{"compound": "amorphous In-Ga-Zn oxide (In:Ga:Zn = 2:1:1)", "system": "O atom (neighbours Ga at 1.93 Å (which has 4 O), In at 2.16 Å (5 O), In at 2.25 Å (6 O), In at 2.38 Å (4 O); 2.67 Å from the defect) at an O vacancy (charge +1; the missing O was bonded to 3 In and 1 Zn; nearest metals In at 1.4 Å, In at 2.5 Å, In at 2.6 Å, Zn at 2.6 Å and Zn at 3.6 Å)", "method": "r2SCAN", "remark": "not checked against measurements; a learned potential made the glass; it may ionize in a larger cell; this form is never the stable one in HSE06", "¹⁷O isotropic hfcc [MHz]": -106, "principal ¹⁷O hyperfine coupling constant of smallest magnitude [MHz]": -97.0, "intermediate-magnitude principal value of the ¹⁷O hyperfine tensor [MHz]": -98.0, "principal ¹⁷O HFCC (largest in magnitude) [MHz]": -122}
{"compound": "amorphous InGaZnO4 of low density (4.75 g/cm³)", "system": "O atom (neighbours Ga at 1.84 Å (which has 4 O), In at 2.16 Å (3 O), In at 2.19 Å (6 O); 2.89 Å from the defect) at an O vacancy (charge +1; the missing O was bonded to 2 In and 1 Zn; nearest metals In at 2.1 Å, Zn at 2.5 Å, In at 2.5 Å, Ga at 3.1 Å and Ga at 3.6 Å)", "method": "r2SCAN", "remark": "not checked against measurements; a learned potential made the glass; this form is never the stable one in HSE06", "¹⁷O isotropic hfcc [MHz]": -104, "principal ¹⁷O hyperfine coupling constant of smallest magnitude [MHz]": -93.0, "intermediate-magnitude principal value of the ¹⁷O hyperfine tensor [MHz]": -94.0, "principal ¹⁷O HFCC (largest in magnitude) [MHz]": -124}
{"compound": "amorphous Ga-Zn-O with Ga:Zn = 2:1", "system": "O atom (neighbours Ga at 1.79 Å (which has 4 O), Zn at 1.93 Å (4 O), Zn at 1.98 Å (5 O); 2.39 Å from the defect) at interstitial H (charge 0; as H on metal; nearest metals Zn at 1.7 Å, Ga at 1.9 Å, Ga at 2.6 Å, Zn at 2.8 Å and Ga at 3.4 Å)", "method": "r2SCAN", "remark": "a learned potential made the glass; the structure isn't a minimum in HSE06; this form is never the stable one in HSE06", "¹⁷O isotropic hfcc [MHz]": -35.9, "principal ¹⁷O hyperfine coupling constant of smallest magnitude [MHz]": -22.9, "intermediate-magnitude principal value of the ¹⁷O hyperfine tensor [MHz]": -23.0, "principal ¹⁷O HFCC (largest in magnitude) [MHz]": -61.8}
{"compound": "amorphous Ga-Zn-O with Ga:Zn = 1:5", "system": "O atom (neighbours Zn at 1.89 Å (which has 3 O), Ga at 1.89 Å (3 O), Zn at 2.08 Å (4 O), Zn at 2.10 Å (4 O); 2.57 Å from the defect) at an O vacancy (charge +1; the missing O was bonded to 1 Ga and 2 Zn; nearest metals Ga at 1.8 Å, Zn at 1.9 Å, Zn at 2.6 Å, Zn at 2.8 Å and Zn at 2.9 Å)", "method": "r2SCAN", "remark": "not checked against measurements; a learned potential made the glass; this form is never the stable one in HSE06", "¹⁷O isotropic hfcc [MHz]": -61.0, "principal ¹⁷O hyperfine coupling constant of smallest magnitude [MHz]": -51.4, "intermediate-magnitude principal value of the ¹⁷O hyperfine tensor [MHz]": -51.9, "principal ¹⁷O HFCC (largest in magnitude) [MHz]": -79.7}
{"compound": "amorphous phase of In-Ga-Zn-O with 2:1:3 cation stoichiometry", "system": "O atom (neighbours Zn at 1.92 Å (which has 4 O), Ga at 2.02 Å (5 O), In at 2.26 Å (5 O), In at 2.37 Å (5 O); 2.54 Å from the defect) at an O vacancy (charge +1; the missing O was bonded to 2 In and 2 Zn; nearest metals In at 1.8 Å, Zn at 1.8 Å, Zn at 2.4 Å, In at 2.4 Å and Zn at 3.7 Å)", "method": "r2SCAN", "remark": "not checked against measurements; a learned potential made the glass; it may ionize in a larger cell; this form is never the stable one in HSE06", "¹⁷O isotropic hfcc [MHz]": -39.8, "principal ¹⁷O hyperfine coupling constant of smallest magnitude [MHz]": -27.9, "intermediate-magnitude principal value of the ¹⁷O hyperfine tensor [MHz]": -28.0, "principal ¹⁷O HFCC (largest in magnitude) [MHz]": -63.4}
{"compound": "amorphous In-Ga-O with In:Ga = 1:5", "system": "O atom (neighbours Ga at 1.85 Å (which has 4 O), Ga at 1.95 Å (5 O), In at 2.11 Å (5 O); 2.94 Å from the defect) at an O vacancy (charge +1; the missing O was bonded to 1 In and 2 Ga; nearest metals Ga at 1.8 Å, Ga at 2.0 Å, In at 2.1 Å, Ga at 3.6 Å and Ga at 3.6 Å)", "method": "LAK on r²SCAN geometries", "remark": "not checked against measurements; a learned potential made the glass; this form is never the stable one in HSE06", "¹⁷O isotropic hfcc [MHz]": -64.0, "principal ¹⁷O hyperfine coupling constant of smallest magnitude [MHz]": -55.3, "intermediate-magnitude principal value of the ¹⁷O hyperfine tensor [MHz]": -55.7, "principal ¹⁷O HFCC (largest in magnitude) [MHz]": -81.0}
{"compound": "amorphous phase of In-Ga-Zn-O with 1:1:2 cation stoichiometry", "system": "O atom (neighbours Zn at 1.94 Å (which has 3 O), Zn at 1.99 Å (3 O), In at 2.25 Å (6 O), In at 2.26 Å (5 O); 2.8 Å from the defect) at an O vacancy (charge +1; the missing O was bonded to 1 In, 1 Ga and 2 Zn; nearest metals Zn at 1.7 Å, Zn at 2.0 Å, In at 2.3 Å, Ga at 2.9 Å and Ga at 3.7 Å)", "method": "LAK on r²SCAN geometries", "remark": "not checked against measurements; a learned potential made the glass; this form is never the stable one in HSE06", "¹⁷O isotropic hfcc [MHz]": -53.9, "principal ¹⁷O hyperfine coupling constant of smallest magnitude [MHz]": -43.5, "intermediate-magnitude principal value of the ¹⁷O hyperfine tensor [MHz]": -43.9, "principal ¹⁷O HFCC (largest in magnitude) [MHz]": -74.5}
{"compound": "amorphous In-Ga-O with In:Ga = 1:1", "system": "O atom (neighbours Ga at 1.83 Å (which has 3 O), In at 2.15 Å (5 O), In at 2.20 Å (6 O); 2.89 Å from the defect) at an O vacancy (charge +1; the missing O was bonded to 3 Ga; nearest metals Ga at 1.9 Å, Ga at 2.2 Å, Ga at 2.2 Å, Ga at 3.3 Å and In at 3.3 Å)", "method": "LAK on r²SCAN geometries", "remark": "not checked against measurements; a learned potential made the glass; it may ionize in a larger cell; this form is never the stable one in HSE06", "¹⁷O isotropic hfcc [MHz]": -53.4, "principal ¹⁷O hyperfine coupling constant of smallest magnitude [MHz]": -45.4, "intermediate-magnitude principal value of the ¹⁷O hyperfine tensor [MHz]": -45.9, "principal ¹⁷O HFCC (largest in magnitude) [MHz]": -69.0}
{"compound": "amorphous phase of In-Ga-Zn-O with 1:3:2 cation stoichiometry", "system": "O atom (neighbours Ga at 1.83 Å (which has 4 O), Zn at 1.98 Å (4 O), Zn at 2.15 Å (4 O); 2.41 Å from the defect) at interstitial H (charge 0; as H on metal; nearest metals Zn at 1.7 Å, Zn at 1.9 Å, Zn at 2.7 Å, In at 2.8 Å and Zn at 2.8 Å)", "method": "r2SCAN", "remark": "a learned potential made the glass; this form is never the stable one in HSE06", "¹⁷O isotropic hfcc [MHz]": -42.7, "principal ¹⁷O hyperfine coupling constant of smallest magnitude [MHz]": -24.5, "intermediate-magnitude principal value of the ¹⁷O hyperfine tensor [MHz]": -24.7, "principal ¹⁷O HFCC (largest in magnitude) [MHz]": -78.9}
{"compound": "amorphous phase of In-Ga-Zn-O with 3:2:1 cation stoichiometry", "system": "O atom (neighbours Ga at 1.88 Å (which has 4 O), Ga at 1.91 Å (4 O), In at 2.13 Å (4 O); 3.24 Å from the defect) at an O vacancy (charge +1; the missing O was bonded to 3 In and 1 Ga; nearest metals In at 1.6 Å, Ga at 2.0 Å, In at 2.5 Å, In at 2.7 Å and Zn at 3.3 Å)", "method": "LAK on r²SCAN geometries", "remark": "not checked against measurements; a learned potential made the glass; it may ionize in a larger cell; this form is never the stable one in HSE06", "¹⁷O isotropic hfcc [MHz]": -53.6, "principal ¹⁷O hyperfine coupling constant of smallest magnitude [MHz]": -50.0, "intermediate-magnitude principal value of the ¹⁷O hyperfine tensor [MHz]": -50.4, "principal ¹⁷O HFCC (largest in magnitude) [MHz]": -60.5}
{"compound": "amorphous Ga-Zn oxide (Ga:Zn = 5:1)", "system": "O atom (neighbours Ga at 1.86 Å (which has 4 O), Ga at 1.89 Å (3 O), Ga at 1.91 Å (5 O); 3.21 Å from the defect) at an O vacancy (charge +1; the missing O was bonded to 3 Ga; nearest metals Ga at 1.6 Å, Ga at 1.7 Å, Ga at 2.6 Å, Ga at 3.3 Å and Ga at 3.4 Å)", "method": "LAK on r²SCAN geometries", "remark": "not checked against measurements; a learned potential made the glass; the structure isn't a minimum in HSE06; this form is never the stable one in HSE06", "¹⁷O isotropic hfcc [MHz]": -19.8, "principal ¹⁷O hyperfine coupling constant of smallest magnitude [MHz]": -10.9, "intermediate-magnitude principal value of the ¹⁷O hyperfine tensor [MHz]": -11.2, "principal ¹⁷O HFCC (largest in magnitude) [MHz]": -37.4}
{"compound": "amorphous In-Zn oxide (In:Zn = 1:2)", "system": "O atom (neighbours Zn at 1.89 Å (which has 2 O), Zn at 2.00 Å (4 O), Zn at 2.00 Å (4 O), Zn at 2.02 Å (4 O); 3.13 Å from the defect) at an O vacancy (charge +1; the missing O was bonded to 1 In and 3 Zn; nearest metals Zn at 1.9 Å, Zn at 2.5 Å, In at 2.5 Å, Zn at 2.7 Å and Zn at 3.0 Å)", "method": "HSE06 on r²SCAN geometries", "remark": "not checked against measurements; a learned potential made the glass; this form is never the stable one in HSE06", "¹⁷O isotropic hfcc [MHz]": -30.8, "principal ¹⁷O hyperfine coupling constant of smallest magnitude [MHz]": -21.6, "intermediate-magnitude principal value of the ¹⁷O hyperfine tensor [MHz]": -22.1, "principal ¹⁷O HFCC (largest in magnitude) [MHz]": -48.8}
{"compound": "amorphous Ga-Zn-O with Ga:Zn = 1:1", "system": "O atom (neighbours Ga at 1.92 Å (which has 3 O), Zn at 1.97 Å (4 O), Zn at 2.04 Å (4 O), Zn at 2.08 Å (4 O); 3.25 Å from the defect) at an O vacancy holding one H (charge 0; as H on metal; the missing O was bonded to 2 Ga and 2 Zn; nearest metals Ga at 1.8 Å, Ga at 1.8 Å, Zn at 2.3 Å, Zn at 2.3 Å and Zn at 3.5 Å)", "method": "HSE06 on r²SCAN geometries", "remark": "not checked against measurements; a learned potential made the glass; this form is never the stable one in HSE06", "¹⁷O isotropic hfcc [MHz]": -103, "principal ¹⁷O hyperfine coupling constant of smallest magnitude [MHz]": -89.0, "intermediate-magnitude principal value of the ¹⁷O hyperfine tensor [MHz]": -89.0, "principal ¹⁷O HFCC (largest in magnitude) [MHz]": -130}
{"compound": "amorphous phase of In-Ga-Zn-O with 5:1:3 cation stoichiometry", "system": "O atom (neighbours In at 2.11 Å (which has 5 O), In at 2.14 Å (6 O), In at 2.15 Å (4 O), In at 2.17 Å (5 O); 2.64 Å from the defect) at an O vacancy (charge +1; the missing O was bonded to 4 In; nearest metals In at 2.0 Å, In at 2.4 Å, In at 2.6 Å, In at 2.6 Å and Zn at 3.3 Å)", "method": "HSE06 on r²SCAN geometries", "remark": "not checked against measurements; a learned potential made the glass; it may ionize in a larger cell", "¹⁷O isotropic hfcc [MHz]": -93.0, "principal ¹⁷O hyperfine coupling constant of smallest magnitude [MHz]": -83.0, "intermediate-magnitude principal value of the ¹⁷O hyperfine tensor [MHz]": -84.0, "principal ¹⁷O HFCC (largest in magnitude) [MHz]": -114}
{"compound": "amorphous phase of In-Ga-Zn-O with 1:4:1 cation stoichiometry", "system": "O atom (neighbours Ga at 1.86 Å (which has 5 O), Ga at 1.88 Å (3 O), In at 2.08 Å (5 O); 3.38 Å from the defect) at an O vacancy holding one H (charge 0; as H on metal; the missing O was bonded to 1 In, 1 Ga and 1 Zn; nearest metals Ga at 1.7 Å, In at 1.8 Å, Zn at 2.1 Å, Ga at 3.5 Å and Zn at 3.6 Å)", "method": "LAK on r²SCAN geometries", "remark": "not checked against measurements; a learned potential made the glass; it may ionize in a larger cell; this form is never the stable one in HSE06", "¹⁷O isotropic hfcc [MHz]": -44.9, "principal ¹⁷O hyperfine coupling constant of smallest magnitude [MHz]": -37.1, "intermediate-magnitude principal value of the ¹⁷O hyperfine tensor [MHz]": -37.4, "principal ¹⁷O HFCC (largest in magnitude) [MHz]": -60.1}
{"compound": "amorphous In-Zn-O with In:Zn = 1:5", "system": "O atom (neighbours Zn at 2.01 Å (which has 4 O), Zn at 2.02 Å (4 O), In at 2.06 Å (4 O), Zn at 2.07 Å (4 O); 2.97 Å from the defect) at an O vacancy (charge +1; the missing O was bonded to 2 In and 2 Zn; nearest metals Zn at 2.0 Å, In at 2.3 Å, Zn at 2.5 Å, In at 2.9 Å and Zn at 3.3 Å)", "method": "LAK on r²SCAN geometries", "remark": "not checked against measurements; a learned potential made the glass; it may ionize in a larger cell; this form is never the stable one in HSE06", "¹⁷O isotropic hfcc [MHz]": -85.0, "principal ¹⁷O hyperfine coupling constant of smallest magnitude [MHz]": -73.0, "intermediate-magnitude principal value of the ¹⁷O hyperfine tensor [MHz]": -73.0, "principal ¹⁷O HFCC (largest in magnitude) [MHz]": -107}